Calculated properties

Crystal  System  Method  Remark  Ligand uptake energy (negative = exothermic) [eV]
amorphous ZrF4 model  reaction Zr* + F* + HI(g) → ZrI* + HF(g) at a top Zr atom (originally bonded to 6 F), surface unit cell of 1.39 nm²  ωB97M-V//r²SCAN+rVV10  not checked against measurements; one site of one small amorphous model  0.44